Task: estimate the DFT (r2SCAN) result for a Va_Si (q = 0) center in Co3Si [P63/mmc, hexagonal] (Si-rich).
Answer: formation energy of the unrelaxed defect 2.49 eV

Q: What does DFT (r2SCAN) give for CaHgP2O7 [P-1, triclinic]?
A: The V_zz(Hg) is 15.7 ×10²¹ V/m² and the electric field gradient asymmetry η at the mercury nucleus is 0.81.

Task: estimate the r²SCAN with spin–orbit coupling result for MnRhCuZn [I-4m2].
Answer: magnetic anisotropy energy density -0.12 MJ/m³ and magnetic anisotropy energy (MAE) -0.039 meV per magnetic atom

Q: What does r²SCAN with spin–orbit coupling give for LaFe2Ge2 [I4/mmm, tetragonal]?
A: The lanthanum orbital moment m_orb for S ∥ c is 0.001 Bohr magnetons, the iron orbital moment m_orb for S ∥ c is 0.076 Bohr magnetons, the La orbital moment for magnetization along the a axis is -0.013 Bohr magnetons and the Fe orbital moment for magnetization along the a axis is 0.085 Bohr magnetons.

Task: estimate the DFT (r2SCAN) result for a Va_Pb (q = 0) center in Tb2Pd2Pb [P4/mbm, tetragonal] (Pb-rich) (remark: ends as Pd on Pb's site, 4.8 Å from a vacancy of Pd).
Answer: change in the non-4f part of the net moment 0.0 Bohr magnetons

Task: estimate the DFT (r2SCAN) result for gold-197 Mössbauer spectra of YScAu [Pnma, orthorhombic].
Answer: quadrupole splitting (QS) at the Au site 2.96 mm/s, V_zz(Au) 26.3 ×10²¹ V/m² and electric field gradient asymmetry η at the gold nucleus 0.62

Q: What does r²SCAN+rVV10 give for tetragonal NbAs (001) grown on tetragonal AgGaSe2 (110) (remark: this method failed a lab check: work of separation)?
A: The separation work is 0.64 J/m^2.

Task: estimate the DFT (r2SCAN) result for Li2IrPtCd2In2 [P-4m2, tetragonal].
Answer: V_zz(Ir) -1.23 ×10²¹ V/m², electric field gradient asymmetry η at the iridium nucleus 0.00, magnitude of e²qQ/h at the Ir site 24.3 MHz, maximum iridium nuclear quadrupole resonance (NQR) frequency 12.2 MHz, V_zz(Pt) 2.32 ×10²¹ V/m² and electric field gradient asymmetry η at the platinum nucleus 0.00

Task: estimate the r²SCAN with spin–orbit coupling result for HfFeCo2B [P4/mmm].
Answer: hafnium orbital moment m_orb for S ∥ c -0.011 Bohr magnetons, Hf orbital moment for magnetization along the a axis -0.014 Bohr magnetons and Fe orbital moment for magnetization along the a axis 0.014 Bohr magnetons

Q: What does DFT (r2SCAN) give for HfPdAu [Cmmm, orthorhombic]?
A: The magnitude of e²qQ/h at the Au site is 125 MHz and the maximum gold nuclear quadrupole resonance (NQR) frequency is 64.9 MHz.

Q: What does r²SCAN+U with HSE06's shift give for AlLaOx glass (Al:La = 95:5) (remark: a learned potential made the glass)?
A: The computed E_g (Tauc) is 5.801 eV and the optical constant n at 633 nm is 1.694.

Q: What does DFT (r2SCAN) give for gold-197 Mössbauer spectra of Cu7Ag2Au2 [P-1, triclinic]?
A: The quadrupole splitting (QS) at the Au site is -1.27 mm/s, the V_zz(Au) is -11.1 ×10²¹ V/m² and the electric field gradient asymmetry η at the gold nucleus is 0.67.

Q: What does DFT (r2SCAN) give for the 197Au Mössbauer spectrum of Sr2Ni3AuSb4 [P-4m2]?
A: The quadrupole splitting (QS) at the Au site is -0.40 mm/s, the V_zz(Au) is -3.81 ×10²¹ V/m² and the electric field gradient asymmetry η at the gold nucleus is 0.00.

Q: What does DFT (r2SCAN) give for MnRhTeO6 [P-31c, trigonal]?
A: The magnon stiffness is 259 meV Å² and the exchange constant A is 4.1 pJ/m.

Q: What does DFT (r2SCAN) give for Na2MgIrO4 [P2/m, monoclinic]?
A: The modulus of the Ir atomic spin moment with SO coupling is 0.08 Bohr magnetons and the net spin magnetisation including spin-orbit coupling is 0.20 μB per formula unit.

Task: estimate the DFT (r2SCAN) result for La2PtGa3 [Fmmm, orthorhombic].
Answer: V_zz(Pt) 50.7 ×10²¹ V/m² and electric field gradient asymmetry η at the platinum nucleus 0.04

Task: estimate the DFT (r2SCAN) result for gold-197 Mössbauer spectra of YAuSi [Pmmm, orthorhombic].
Answer: quadrupole splitting (QS) at the Au site 3.84 mm/s, V_zz(Au) 36.2 ×10²¹ V/m² and electric field gradient asymmetry η at the gold nucleus 0.05

Task: estimate the DFT (r2SCAN) result for CuAuAl [C2/m].
Answer: V_zz(Au) 13.6 ×10²¹ V/m² and electric field gradient asymmetry η at the gold nucleus 0.62

Q: What does hybrid DFT (HSE06) give for Fr2KZnF6 [Fm-3m]?
A: The computed bandgap energy is 0.9 eV.

Task: estimate the r²SCAN+rVV10 result for Rb8Br4Cl3 [C2/m].
Answer: effective electron mass at 3° to the ab-plane normal 1.9 m_e and electron effective mass perpendicular to that direction 0.70 m_e

Q: What does DFT (r2SCAN) give for Pd4Pt3Au [C2/m, monoclinic]?
A: The V_zz(Au) is -0.65 ×10²¹ V/m², the electric field gradient asymmetry η at the gold nucleus is 0.14, the magnitude of e²qQ/h at the Au site is 8.58 MHz and the maximum gold nuclear quadrupole resonance (NQR) frequency is 4.30 MHz.

Task: estimate the DFT (r2SCAN) result for a Va_Hf (q = 0) center in Hf2TiO6 [P42/mnm, tetragonal] (Hf-rich).
Answer: formation energy 15.5 eV

Task: estimate the DFT (r2SCAN) result for CoNi14Pt [Amm2].
Answer: V_zz(Co) 0.65 ×10²¹ V/m², electric field gradient asymmetry η at the cobalt nucleus 0.42, magnitude of e²qQ/h at the Co site 6.58 MHz, maximum cobalt nuclear quadrupole resonance (NQR) frequency 1.38 MHz, V_zz(Pt) -1.28 ×10²¹ V/m² and electric field gradient asymmetry η at the platinum nucleus 0.53

Task: estimate the DFT (r2SCAN) result for a Va_Pt (q = 0) center in VPt3 [Pm-3m, cubic] (Pt-rich).
Answer: formation energy of the unrelaxed defect 2.14 eV

Task: estimate the DFT (r2SCAN) result for AlGaN2 (000-1) covered by TaN.
Answer: interfacial energy per unit area (γ_int) -0.58 J/m^2

Task: estimate the DFT (r2SCAN) result for Ba8PdPt2Au [P2/m, monoclinic].
Answer: V_zz(Au) 11.8 ×10²¹ V/m², electric field gradient asymmetry η at the gold nucleus 0.19, magnitude of e²qQ/h at the Au site 156 MHz and maximum gold nuclear quadrupole resonance (NQR) frequency 78.2 MHz

Q: What does r²SCAN+rVV10 give for C4H4Li2O6 [Cc, monoclinic] (at 300 K)?
A: The lattice thermal conductivity κ_L is 2.7 W/m·K, the κ_L (isotopically pure) is 2.7 W/m·K, the lattice contribution to the thermal conductivity with 100 nm grains is 2.2 W/m·K, the phonon thermal diffusivity is 1.3 mm²/s and the heat-capacity-weighted relative anharmonic linewidth (% of phonon frequency) is 2.3.

Q: What does DFT (r2SCAN) give for Cu2CdGeTe2S2 [C2]?
A: The h⁺ polaron eff. mass is 0.38 m_e.

Task: estimate the r²SCAN+U result for double perovskite Ca2CrMoO6.
Answer: V_zz(Ca) 1.87 ×10²¹ V/m², electric field gradient asymmetry η at the calcium nucleus 0.81, magnitude of e²qQ/h at the Ca site 1.84 MHz, maximum calcium nuclear quadrupole resonance (NQR) frequency 0.367 MHz, V_zz(Cr) 1.55 ×10²¹ V/m² and electric field gradient asymmetry η at the chromium nucleus 0.08

Q: What does r²SCAN with hybrid band edges give for a-NbO1.82N0.45/MoSe2 monolayer (remark: a learned potential made the glass; this method failed its lab check)?
A: The conduction band discontinuity ΔE_c (positive if higher in NbO1.82N0.45) is -0.234 eV.

Task: estimate the HSE06 with spin–orbit coupling result for AgNbTeO6 [P-31c].
Answer: undoped electrical conductivity over relaxation time at 900 K 5.8e-05 ×10¹⁸ per Ω m s

Task: estimate the r²SCAN+U result for NiCo2SiO4 [Cm, monoclinic].
Answer: root-mean-square displacement of nickel atoms along a at 298 K 0.098 Å, rms displacement of Ni along the b axis at 298 K 0.074 Å, rms vibrational amplitude of nickel in the c direction at 298 K 0.093 Å, root-mean-square displacement of cobalt atoms along a at 298 K 0.091 Å, rms displacement of Co along the b axis at 298 K 0.086 Å and rms vibrational amplitude of cobalt in the c direction at 298 K 0.086 Å